Simulation summary

1. tetragonal NaZnP (P4/nmm), +3% uniaxial deformation along [001], cell otherwise fixed: LDA calculated band gap 0.77 eV